Computed values

Sc-Ni-Ga compound Sc₂Ni₉Ga in P4/mmm, Fe_Ni defect (site 3 of 4), 1-in-36 replacement by GGA-PBEsol -> density of states within about 0.4 eV of the Fermi level 0.935 states/eV per atom, spin polarisation near the Fermi level -26.74 %, net spin moment of the cell 8.771 μB, largest spin moment on one atom 2.496 μB
copper zinc oxide Cu₅ZnO₈ in I-4m2, Li_Cu defect (4-fold site), 1-in-10 replacement by r2SCAN meta-GGA (remark: doubtful: it includes the strain energy of another functional's geometry) -> substitution energy -1.84 eV
ordered Cd₀.₂₅Mg₀.₇₅Te in Pmm2 by HSE06 hybrid DFT -> hole mass (harmonic mean over directions) 0.386 m_e
Y-Sc-Rh-Pt compound YScRhPt in P4mm, (110)-oriented surface, 4.7 Å thick by r2SCAN meta-GGA -> surface energy 1.25 J/m2
2H-ZnS, V_Zn (q = 0) defect, cell size N_atoms = 36 by optB88-vdW (remark: doubtful: the moment doesn't fit the electron count, so bands are partly filled on this k-mesh) -> computed widest gap near the Fermi level 2.380 eV, computed gap between filled and empty levels 0.000 eV; vs expt.: undoped ZnS (2H, P63mc): band gap 3.91 eV (2 K, gap at Gamma)
platinum palladium telluride PtPd₃Te₈ in P-3m1, (10-10)-oriented surface, 7.0 Å thick by GGA-PBEsol -> computed band gap 0.00 eV
indium sulfide In₂S in P31m, (10-10)-oriented surface, 17.1 Å thick by DFT-LDA -> ionization energy 4.37 eV
TiRuZn in I4mm, neutral Zn-on-Ru antisite, 27-atom cell, from the pure elements by r²SCAN+SOC (remark: doubtful: it includes the strain energy of another functional's geometry) -> defect formation energy 1.68 eV
CdMnBr4 in R-3m, neutral Cd vacancy, 24-atom cell by r²SCAN+rVV10 (remark: doubtful: the moment doesn't fit the electron count, so bands are partly filled on this k-mesh) -> computed widest gap near the Fermi level 2.485 eV, computed gap between filled and empty levels 0.000 eV
Y-Ir-Ni-Al compound Y₂IrNiAl in Imm2 by DFT-LDA -> computed band gap 0.00 eV
MoIr8 in I4/mmm by r²SCAN+SOC (remark: doubtful: it includes the strain energy of another functional's geometry) -> energy of formation -0.15 eV/atom
sodium ruthenium bismuth oxide NaRuBi₂O₆ in P2₁/c, (001)-oriented surface, 8.0 Å thick by GGA-PBEsol (remark: not the ground state) -> net moment 0.28 μB/atom
Y-Fe-Ga compound Y₃Fe₄Ga₄ in I-43m by HSE12 -> computed band gap 0.00 eV
NaMgAsO4 in I-4, Mo substituting for As, 1 in 5 by Hartree-Fock -> computed gap between filled and empty levels 10.62 eV
magnesium titanium iridium boride Mg₂TiIr₅B₂ in P4/mbm, Zr_Ti defect, 1-in-4 replacement by r2SCAN meta-GGA (remark: doubtful) -> density of states within about 0.4 eV of the Fermi level 0.211 states/eV per atom
palladium telluride Pd₃Te₄ in R-3m, (10-11)-oriented surface, 10.5 Å thick by PET-OMAD-S (machine-learned potential) -> surface energy 0.65 J/m2